Simulation summary

Formula & Space group & System & measured & Method & Result \\
\hline
TaNb$_{2}$C$_{3}$ & Immm & -1.5% [001] uniaxial strain & - & PW91 & D(E) averaged from about 0.2 eV below to about 0.2 eV above E$_{F}$ 0.339 states/eV per atom \\
TiMoTe4 & P-6m2 & +3% biaxial strain in the (0001) plane, other dimensions held & - & LDA & D(E) averaged from about 0.2 eV below to about 0.2 eV above E$_{F}$ 0.339 states/eV per atom \\
InGa$_{2}$PBi$_{2}$ & I-4m2 & - & - & LDA & D(E) averaged from about 0.2 eV below to about 0.2 eV above E$_{F}$ 0.123 states/eV per atom; isotropic shear modulus μ (Hill approximation) 22.30 GPa; VRH Young's modulus 58.58 GPa; C11 81.31 GPa; C12 35.02 GPa; C13 40.51 GPa \\
Cr$_{4}$HfVC$_{4}$ & C2/m & - & - & LDA & D(E) averaged from about 0.2 eV below to about 0.2 eV above E$_{F}$ 0.973 states/eV per atom; largest atomic spin magnetic moment 0.002 μB \\
WSi$_{2}$ & P6/mmm & - & - & LDA & D(E) averaged from about 0.2 eV below to about 0.2 eV above E$_{F}$ 0.419 states/eV per atom; Fermi-surface average of v$_{F}$ 8.042 10⁵ m/s; relative total energy (P6222 phase taken as zero) 635.7 meV per atom \\
Pd3NiGeSi3 & Pm & - & - & GGA-PBEsol & D(E) averaged from about 0.2 eV below to about 0.2 eV above E$_{F}$ 0.274 states/eV per atom \\
FeVN2Cl2 & P-6m2 & -1% uniaxial strain along [1-100] & - & rev-vdW-DF2 & D(E) averaged from about 0.2 eV below to about 0.2 eV above E$_{F}$ 0.436 states/eV per atom; spin polarisation near the Fermi level 17.36 %; largest atomic spin magnetic moment 3.398 μB; E$_{strain}$ 0.744 meV per atom; applied uniaxial stress (σ > 0 for tension) -1.551 GPa \\
NbCrSi & P-62m & -0.8% [11-20] uniaxial strain & - & GGA-PBE & D(E) averaged from about 0.2 eV below to about 0.2 eV above E$_{F}$ 0.557 states/eV per atom; E$_{strain}$ 0.804 meV per atom; applied uniaxial stress (σ > 0 for tension) -2.150 GPa \\
B2 NiGa & - & -3% isotropic strain within the (110) plane & - & revTPSS & D(E) averaged from about 0.2 eV below to about 0.2 eV above E$_{F}$ 0.404 states/eV per atom; Fermi-surface average of v$_{F}$ 7.483 10⁵ m/s; E$_{strain}$ 24.00 meV per atom; ⟨σ$_{∥}$⟩ (tension positive) -11.43 GPa \\
Ca$_{2}$CuO$_{2}$Cl$_{2}$ & I4/mmm & +2% isotropic strain within the (001) plane & - & GGA-PBE & D(E) averaged from about 0.2 eV below to about 0.2 eV above E$_{F}$ 0.136 states/eV per atom \\
ZrTi$_{2}$PtSi$_{4}$ & Pm & - & - & GGA-PBEsol & D(E) averaged from about 0.2 eV below to about 0.2 eV above E$_{F}$ 0.579 states/eV per atom \\
TaNb$_{3}$N$_{4}$ & P-6m2 & +1.5% isotropic strain within the (10-10) plane & - & LDA & D(E) averaged from about 0.2 eV below to about 0.2 eV above E$_{F}$ 0.194 states/eV per atom; E$_{strain}$ 10.06 meV per atom; ⟨σ$_{∥}$⟩ (tension positive) 10.30 GPa \\
CoFe & Amm2 & - & Fe0.5Co0.5 (B2, Pm-3m): ordered moment 3 μB (for Fe, ordered alloy, approximate value, polarised neutron diffraction) & GGA-PBEsol & D(E) averaged from about 0.2 eV below to about 0.2 eV above E$_{F}$ 0.936 states/eV per atom; spin polarisation near the Fermi level -60.81 %; largest atomic spin magnetic moment 2.607 μB \\
Ti2CN & R-3m & -3% biaxial strain in the (0001) plane, other dimensions held & - & GGA-PBE & D(E) averaged from about 0.2 eV below to about 0.2 eV above E$_{F}$ 0.313 states/eV per atom; E$_{strain}$ 38.42 meV per atom; ⟨σ$_{∥}$⟩ (tension positive) -22.04 GPa \\
ReSSe & - & two-dimensional crystal & - & LDA (VWN) & D(E) averaged from about 0.2 eV below to about 0.2 eV above E$_{F}$ 0.708 states/eV per atom \\
PbGe$_{2}$C & R3m & +1.6% (11-20) biaxial strain, out-of-plane dimension fixed & - & GGA-PBEsol & D(E) averaged from about 0.2 eV below to about 0.2 eV above E$_{F}$ 0.134 states/eV per atom; E$_{strain}$ 5.320 meV per atom; ⟨σ$_{∥}$⟩ (tension positive) 2.568 GPa \\
In$_{2}$TeS & R-3m & at 4 GPa & - & GGA-PBEsol & D(E) averaged from about 0.2 eV below to about 0.2 eV above E$_{F}$ 0.429 states/eV per atom; Fermi-surface average of v$_{F}$ 8.072 10⁵ m/s \\
Cs2CoAsI & Ima2 & - & - & LDA & D(E) averaged from about 0.2 eV below to about 0.2 eV above E$_{F}$ 0.736 states/eV per atom \\
TaNbO$_{2}$S$_{2}$ & Cm & +2.4% (100) biaxial strain, out-of-plane dimension fixed & - & rev-vdW-DF2 & D(E) averaged from about 0.2 eV below to about 0.2 eV above E$_{F}$ 0.429 states/eV per atom \\
Nb$_{2}$AsP & P-6m2 & - & - & GGA-PBE & D(E) averaged from about 0.2 eV below to about 0.2 eV above E$_{F}$ 0.223 states/eV per atom; Fermi-surface average of v$_{F}$ 3.110 10⁵ m/s \\
NbP & P-6m2 & - & - & GGA-PBE & D(E) averaged from about 0.2 eV below to about 0.2 eV above E$_{F}$ 0.252 states/eV per atom; Fermi-surface average of v$_{F}$ 3.174 10⁵ m/s \\
Ge$_{3}$Sn & P-4m2 & -2.4% [110] uniaxial strain & - & TPSS & D(E) averaged from about 0.2 eV below to about 0.2 eV above E$_{F}$ 0.058 states/eV per atom; E$_{strain}$ 3.117 meV per atom; applied uniaxial stress (σ > 0 for tension) -1.522 GPa \\
Heusler LiPd$_{2}$Ge & - & - & - & rev-vdW-DF2 & D(E) averaged from about 0.2 eV below to about 0.2 eV above E$_{F}$ 0.465 states/eV per atom; Fermi-surface average of v$_{F}$ 6.910 10⁵ m/s \\
MoPtNiAl3 & Amm2 & - & - & LDA & D(E) averaged from about 0.2 eV below to about 0.2 eV above E$_{F}$ 0.652 states/eV per atom \\